We ran r²SCAN on ErCdGa (space group P-62m) (remark: 4f levels left out) and found that its computed band gap is 0.00 eV.
We ran HSE06 on MgZnV2O6 (space group Cm) and found that its computed band gap is 3.18 eV.
We ran HSE06 on CaMg<sub>5</sub>(CO<sub>3</sub>)(PO<sub>4</sub>)<sub>3</sub>(OH) (space group P-1) and found that its computed band gap is 7.19 eV.
We ran HSE06 on Cs2GeH4 (space group P21/m) and found that its computed band gap is 3.03 eV.
When MgGaAlS<sub>4</sub> (space group Imma) is calculated with HSE06, the computed band gap is 1.89 eV.
When CsKCaCl<sub>4</sub> (space group I4mm) is calculated with HSE06, the computed band gap is 6.30 eV.
When YCu<sub>2</sub>InO<sub>4</sub> (space group P-3m1) is calculated with HSE06, the computed band gap is 1.91 eV.
We ran r2SCAN+U on Cs<sub>2</sub>K<sub>4</sub>Fe<sub>2</sub>O<sub>5</sub> (space group C2/m) and found that its computed band gap is 2.57 eV.